Calculated properties

crystal, space group, theory, avg. Bader vol. (Fe) [Å^3], avg. Bader vol. (Zn) [Å^3]
Fe₂Zn₃, #139, DFT-r2SCAN, 12.4, 13.1